DFT results

diantimony tritelluride, 2D slab | HSE06@PBE | VBM depth below vacuum 5.1 eV
Ga₅AlSe₆, 2D slab, under an in-plane biaxial strain of -1.5% | DFT (r2SCAN) (remark: doubtful) | VBM depth below vacuum 6.1 eV